Computed values

formula & symmetry & theory & energy relative to the composition-weighted average of SrGaF₅ and BaGaF₅ in their C2/c forms [meV/atom] \\
\hline
BaSrGa2F10 & C2 & DFT (r2SCAN) & 2.958 \\